DFT results

| Crystal | Symmetry | Method | Result |
|---|---|---|---|
| Hf2NiGe2 | C2/m | r²SCAN | shortest Ni–Ge bond length 2.30 Å; shortest Hf–Ge bond length 2.72 Å |
| Rb(H<sub>2</sub>)(SeH) | Pmc2<sub>1</sub> | r²SCAN+rVV10 | formation enthalpy -0.5 eV atom⁻¹ |
| LiAu<sub>3</sub>ZrTe<sub>4</sub> | P-43m | r²SCAN+rVV10 | n(Te 5p) per atom summed over filled states 4.5; band center ε_5p − E<sub>VBM</sub> of occupied Te states -3.08 eV |
| ThOsSi3 | I4mm | r²SCAN | average imaginary part of the interband relative permittivity (800–2500 nm) 20 |
| BaPa<sub>4</sub>O<sub>10</sub> | I4/mmm | r²SCAN | interband ε<sub>2</sub> at 0.5 eV 26; interband ε<sub>2</sub> at 0.75 eV 7.8; interband ε<sub>2</sub> at 1 eV 3.6; interband ε<sub>2</sub> at 1.25 eV 2.7; interband ε<sub>2</sub> at 1.5 eV 0.96; interband ε<sub>2</sub> at 2 eV 0.85 |
| PdAu<sub>3</sub>Sn<sub>6</sub> | P3m1 | r²SCAN | mean atomic volume 24 Å³/atom |
| Y<sub>4</sub>NiB<sub>14</sub> | P4/mnc | r²SCAN | interband ε<sub>2</sub> at 3 eV 8.2; interband ε<sub>2</sub> at 5 eV 7.7 |
| K<sub>3</sub>Y(BO<sub>3</sub>)<sub>2</sub> | P-3m1 | r²SCAN | ab-plane effective electron mass 0.72 m_e; effective electron mass in the c direction 0.43 m_e |